Simulation summary

gas-phase reaction MoOF4 + CH3CH(CH3)OH → MoO(CH3CH(CH3)O)F3 + HF; transition-state theory with Eckart tunneling on r²SCAN-D4//ωB97X-D3(BJ) (remark: the same calculation in ωB97M-V missed its lab check on rates); log10 rate constant (cm3 molecule-1 s-1, 100 °C, high-P limit) -14.3; log10 rate constant (cm3 molecule-1 s-1, 200 °C, high-P limit) -14.4; log10 rate constant (cm3 molecule-1 s-1, 300 °C, high-P limit) -14.5; log10 rate constant (cm3 molecule-1 s-1, 400 °C, high-P limit) -14.6
gas-phase reaction SiH2I2 + PH3 → PH2SiHI2 + H2; transition-state theory with Eckart tunneling on PW6B95-D3(BJ)//ωB97X-D3(BJ) (remark: the same calculation in ωB97M-V missed its lab check on rates); log10 rate constant (cm3 molecule-1 s-1, 100 °C, high-P limit) -42.4; log10 rate constant (cm3 molecule-1 s-1, 200 °C, high-P limit) -36.6; log10 rate constant (cm3 molecule-1 s-1, 300 °C, high-P limit) -32.6; log10 rate constant (cm3 molecule-1 s-1, 400 °C, high-P limit) -29.7
gas-phase ligand exchange Ru(MeCp)2 + Al(CH3)3 → Ru(MeCp)(CH3) + Al(MeCp)(CH3)2; transition-state theory with Eckart tunneling on ωB97M-V//ωB97X-D3(BJ) (remark: not checked against measurements; in ωB97M-V at 300 °C it's limited by the products' separation, so only an upper bound; one step's saddle wasn't found in DFT); log10 rate constant (cm3 molecule-1 s-1, 100 °C, high-P limit) -49.2; log10 rate constant (cm3 molecule-1 s-1, 200 °C, high-P limit) -40.3; log10 rate constant (cm3 molecule-1 s-1, 300 °C, high-P limit) -34.4; log10 rate constant (cm3 molecule-1 s-1, 400 °C, high-P limit) -30.3
gas-phase abstraction Al(CH3CH(CH3)O)(CH3)2 + Br → Al(CH3CH(CH3)O)(CH2)(CH3) + HBr; transition-state theory with Eckart tunneling on r²SCAN-D4//ωB97X-D3(BJ) (remark: the pair may be trapped as a complex); log10 rate constant (cm3 molecule-1 s-1, 100 °C, high-P limit) -14.2; log10 rate constant (cm3 molecule-1 s-1, 200 °C, high-P limit) -13.7; log10 rate constant (cm3 molecule-1 s-1, 300 °C, high-P limit) -13.3; log10 rate constant (cm3 molecule-1 s-1, 400 °C, high-P limit) -13.0
gas-phase abstraction Ti(CH3CH(CH3)O)4 + H → Ti(CH3CH(CH2)O)(CH3CH(CH3)O)3 + H2; transition-state theory with Eckart tunneling on PBE0-D3(BJ)//ωB97X-D3(BJ) (remark: not checked against measurements); log10 rate constant (cm3 molecule-1 s-1, 100 °C, high-P limit) -14.6; log10 rate constant (cm3 molecule-1 s-1, 200 °C, high-P limit) -13.8; log10 rate constant (cm3 molecule-1 s-1, 300 °C, high-P limit) -13.2; log10 rate constant (cm3 molecule-1 s-1, 400 °C, high-P limit) -12.8
the gas-phase protolysis MoHCp2F + HF → MoCp2F2 + H2; transition-state theory with Eckart tunneling on ωB97M-V//ωB97X-D3(BJ) (remark: this method missed its lab check on rates); log10 rate constant (cm3 molecule-1 s-1, 100 °C, high-P limit) -36.7; log10 rate constant (cm3 molecule-1 s-1, 200 °C, high-P limit) -31.6; log10 rate constant (cm3 molecule-1 s-1, 300 °C, high-P limit) -28.2; log10 rate constant (cm3 molecule-1 s-1, 400 °C, high-P limit) -25.8
bimolecular gas-phase exchange Ga(C2H5)3 + GeH4 → GaH(C2H5)2 + GeH3CH2CH3; transition-state theory with Eckart tunneling on r²SCAN-D4//ωB97X-D3(BJ) (remark: not checked against measurements); log10 rate constant (cm3 molecule-1 s-1, 100 °C, high-P limit) -30.7; log10 rate constant (cm3 molecule-1 s-1, 200 °C, high-P limit) -27.2; log10 rate constant (cm3 molecule-1 s-1, 300 °C, high-P limit) -24.9; log10 rate constant (cm3 molecule-1 s-1, 400 °C, high-P limit) -23.2
oxidative addition Ir(CH2CHCH2)(CO)2(g) + CH4(g) → IrH(CH2CHCH2)(CH3)(CO)2(g); transition-state theory with Eckart tunneling on PBE0-D3(BJ)//ωB97X-D3(BJ) (remark: the same calculation in ωB97M-V missed its lab check on rates; may be far slower at low pressure); log10 rate constant (cm3 molecule-1 s-1, 100 °C, high-P limit) -31.1; log10 rate constant (cm3 molecule-1 s-1, 200 °C, high-P limit) -27.3; log10 rate constant (cm3 molecule-1 s-1, 300 °C, high-P limit) -24.7; log10 rate constant (cm3 molecule-1 s-1, 400 °C, high-P limit) -22.9
the gas-phase oxidative addition MoBr4 + CH3CH2I → Mo(C2H5)Br4I; transition-state theory with Eckart tunneling on ωB97M-V//ωB97X-D3(BJ) (ωB97X-V for some structures) (remark: this method missed its lab check on rates; spin-contaminated; needs a change of spin, so may be far slower; may be far slower at low pressure; a path in another spin may be far faster; backside and radical paths weren't searched); common logarithm of the limiting high-pressure second-order rate constant in cm³/(molecule·s) at 100 °C via the singlet pathway -41.2; common logarithm of the limiting high-pressure second-order rate constant in cm³/(molecule·s) at 200 °C via the singlet pathway -35.7; common logarithm of the limiting high-pressure second-order rate constant in cm³/(molecule·s) at 300 °C via the singlet pathway -32.0; common logarithm of the limiting high-pressure second-order rate constant in cm³/(molecule·s) at 400 °C via the singlet pathway -29.4
abstraction reaction ReCl5 + CH3 → ReCl4 + CH3Cl in the gas phase; transition-state theory with Eckart tunneling on ωB97M-V//ωB97X-D3(BJ) (remark: not checked against measurements; strong spin-orbit coupling is left out); log10 rate constant (cm3 molecule-1 s-1, 100 °C, high-P limit) -13.4; log10 rate constant (cm3 molecule-1 s-1, 200 °C, high-P limit) -13.0; log10 rate constant (cm3 molecule-1 s-1, 300 °C, high-P limit) -12.8; log10 rate constant (cm3 molecule-1 s-1, 400 °C, high-P limit) -12.7
bimolecular gas-phase exchange YCl3 + SiH2I2 → YCl2I + SiH2ClI; transition-state theory with Eckart tunneling on PW6B95-D3(BJ)//ωB97X-D3(BJ) (remark: not checked against measurements); log10 rate constant (cm3 molecule-1 s-1, 100 °C, high-P limit) -15.6; log10 rate constant (cm3 molecule-1 s-1, 200 °C, high-P limit) -15.5; log10 rate constant (cm3 molecule-1 s-1, 300 °C, high-P limit) -15.4; log10 rate constant (cm3 molecule-1 s-1, 400 °C, high-P limit) -15.3
the gas-phase ligand exchange SnCl2 + Al(C2H5)3 → Sn(C2H5)Cl + Al(C2H5)2Cl; transition-state theory with Eckart tunneling on PW6B95-D3(BJ)//ωB97X-D3(BJ) (remark: not checked against measurements; in ωB97M-V at 300 °C it's limited by collisions, so only an upper bound; overstated, as the saddle lies below the reactants); log10 rate constant (cm3 molecule-1 s-1, 100 °C, high-P limit) -9.6; log10 rate constant (cm3 molecule-1 s-1, 200 °C, high-P limit) -9.6; log10 rate constant (cm3 molecule-1 s-1, 300 °C, high-P limit) -9.9; log10 rate constant (cm3 molecule-1 s-1, 400 °C, high-P limit) -10.5
vapor-phase conversion of HfI4 to Hf(N(CH3)2)I3 by protonolysis with HN(CH3)2 (byproduct HI); transition-state theory with Eckart tunneling on PBE0-D3(BJ)//ωB97X-D3(BJ) (remark: the same calculation in ωB97M-V missed its lab check on rates); log10 rate constant (cm3 molecule-1 s-1, 100 °C, high-P limit) -20.3; log10 rate constant (cm3 molecule-1 s-1, 200 °C, high-P limit) -18.9; log10 rate constant (cm3 molecule-1 s-1, 300 °C, high-P limit) -18.0; log10 rate constant (cm3 molecule-1 s-1, 400 °C, high-P limit) -17.3
gas-phase reaction Ti(NH2)Br3 + NH3 → Ti(NH2)2Br2 + HBr; transition-state theory with Eckart tunneling on PW6B95-D3(BJ)//ωB97X-D3(BJ) (remark: the same calculation in ωB97M-V missed its lab check on rates); log10 rate constant (cm3 molecule-1 s-1, 100 °C, high-P limit) -22.8; log10 rate constant (cm3 molecule-1 s-1, 200 °C, high-P limit) -20.9; log10 rate constant (cm3 molecule-1 s-1, 300 °C, high-P limit) -19.7; log10 rate constant (cm3 molecule-1 s-1, 400 °C, high-P limit) -18.8
the gas-phase protolysis TiCpCl3 + N2H4 → Ti(NH2NH)Cl3 + CpH; transition-state theory with Eckart tunneling on PBE0-D3(BJ)//ωB97X-D3(BJ) (remark: the same calculation in ωB97M-V missed its lab check on rates); log10 rate constant (cm3 molecule-1 s-1, 100 °C, high-P limit) -26.6; log10 rate constant (cm3 molecule-1 s-1, 200 °C, high-P limit) -24.4; log10 rate constant (cm3 molecule-1 s-1, 300 °C, high-P limit) -22.8; log10 rate constant (cm3 molecule-1 s-1, 400 °C, high-P limit) -21.7
gas-phase reaction Ir(hfac)(CO)2 + NH3 → IrH(hfac)(NH2)(CO)2, hfac: hexafluoroacetylacetonate; transition-state theory with Eckart tunneling on ωB97M-V//ωB97X-D3(BJ) (remark: this method missed its lab check on rates; may be far slower at low pressure); log10 rate constant (cm3 molecule-1 s-1, 100 °C, high-P limit) -32.3; log10 rate constant (cm3 molecule-1 s-1, 200 °C, high-P limit) -28.3; log10 rate constant (cm3 molecule-1 s-1, 300 °C, high-P limit) -25.6; log10 rate constant (cm3 molecule-1 s-1, 400 °C, high-P limit) -23.6
gas-phase reaction NH3 + SiCl(OSiH3)3 → HCl + Si(NH2)(OSiH3)3, second reactant: a molecular model of a chloride; surface modeled: silica; transition-state theory with Eckart tunneling on ωB97M-V//ωB97X-D3(BJ) (remark: not checked against measurements); log10 rate constant (cm3 molecule-1 s-1, 100 °C, high-P limit) -20.0; log10 rate constant (cm3 molecule-1 s-1, 200 °C, high-P limit) -18.8; log10 rate constant (cm3 molecule-1 s-1, 300 °C, high-P limit) -17.9; log10 rate constant (cm3 molecule-1 s-1, 400 °C, high-P limit) -17.3
gas-phase abstraction Pt(CH3)2(cod) + Br → Pt(CH2)(CH3)(cod) + HBr, cod: 1,5-cyclooctadiene; transition-state theory with Eckart tunneling on PBE0-D3(BJ)//ωB97X-D3(BJ) (remark: not checked against measurements); log10 rate constant (cm3 molecule-1 s-1, 100 °C, high-P limit) -12.6; log10 rate constant (cm3 molecule-1 s-1, 200 °C, high-P limit) -12.0; log10 rate constant (cm3 molecule-1 s-1, 300 °C, high-P limit) -11.9; log10 rate constant (cm3 molecule-1 s-1, 400 °C, high-P limit) -11.8
gas-phase reaction Ta(OH)F4 + H2O → Ta(OH)2F3 + HF; transition-state theory with Eckart tunneling on CCSD(T)//ωB97X-D3(BJ) (remark: the same calculation in ωB97M-V missed its lab check on rates; its basis overbinds saddles with such heavy atoms, so the barrier is probably too low); log10 rate constant (cm3 molecule-1 s-1, 100 °C, high-P limit) -15.4; log10 rate constant (cm3 molecule-1 s-1, 200 °C, high-P limit) -15.0; log10 rate constant (cm3 molecule-1 s-1, 300 °C, high-P limit) -14.7; log10 rate constant (cm3 molecule-1 s-1, 400 °C, high-P limit) -14.4
gas-phase reaction SiH2Cl2 + CH3C(O)OH → SiH2ClOC(CH3)(O) + HCl; transition-state theory with Eckart tunneling on CCSD(T)//ωB97X-D3(BJ) (remark: the same calculation in ωB97M-V missed its lab check on rates); log10 rate constant (cm3 molecule-1 s-1, 100 °C, high-P limit) -23.3; log10 rate constant (cm3 molecule-1 s-1, 200 °C, high-P limit) -21.6; log10 rate constant (cm3 molecule-1 s-1, 300 °C, high-P limit) -20.4; log10 rate constant (cm3 molecule-1 s-1, 400 °C, high-P limit) -19.6
the gas-phase protolysis Sc(N(CH3)2)3 + N2H4 → Sc(N(CH3)2)2(NH2NH) + HN(CH3)2; transition-state theory with Eckart tunneling on PBE0-D3(BJ)//ωB97X-D3(BJ) (remark: the same calculation in ωB97M-V missed its lab check on rates; in ωB97M-V at 300 °C it's limited by collisions, so only an upper bound; overstated, as the saddle lies below the reactants); log10 rate constant (cm3 molecule-1 s-1, 100 °C, high-P limit) -9.4; log10 rate constant (cm3 molecule-1 s-1, 200 °C, high-P limit) -9.3; log10 rate constant (cm3 molecule-1 s-1, 300 °C, high-P limit) -9.3; log10 rate constant (cm3 molecule-1 s-1, 400 °C, high-P limit) -9.3
bimolecular gas-phase exchange MoBr4 + SiH2Cl2 → MoHBr3 + SiHBrCl2; transition-state theory with Eckart tunneling on PBE0-D3(BJ)//ωB97X-D3(BJ) (remark: not checked against measurements; part of the path wasn't followed, so the barrier may be higher); log10 rate constant (cm3 molecule-1 s-1, 100 °C, high-P limit) -25.9; log10 rate constant (cm3 molecule-1 s-1, 200 °C, high-P limit) -23.5; log10 rate constant (cm3 molecule-1 s-1, 300 °C, high-P limit) -22.0; log10 rate constant (cm3 molecule-1 s-1, 400 °C, high-P limit) -20.8
gas-phase protolysis Ni(Me-amd)2 + HCOOH → Ni(Me-amd)(HCOO) + HMe-amd, HMe-amd: N,N'-dimethylacetamidine, Me-amd: N,N'-dimethylacetamidinate; transition-state theory with Eckart tunneling on r²SCAN-D4//ωB97X-D3(BJ) (remark: the same calculation in ωB97M-V missed its lab check on rates; spin-contaminated; overstated, as the saddle lies below the reactants); log10 rate constant (cm3 molecule-1 s-1, 100 °C, high-P limit) -10.6; log10 rate constant (cm3 molecule-1 s-1, 200 °C, high-P limit) -11.5; log10 rate constant (cm3 molecule-1 s-1, 300 °C, high-P limit) -12.0; log10 rate constant (cm3 molecule-1 s-1, 400 °C, high-P limit) -12.4
the gas-phase ligand exchange MoO2Br2 + SiCl(CH3)3 → MoO2BrCl + SiBr(CH3)3; transition-state theory with Eckart tunneling on ωB97M-V//ωB97X-D3(BJ) (remark: not checked against measurements); log10 rate constant (cm3 molecule-1 s-1, 100 °C, high-P limit) -30.1; log10 rate constant (cm3 molecule-1 s-1, 200 °C, high-P limit) -27.0; log10 rate constant (cm3 molecule-1 s-1, 300 °C, high-P limit) -25.0; log10 rate constant (cm3 molecule-1 s-1, 400 °C, high-P limit) -23.5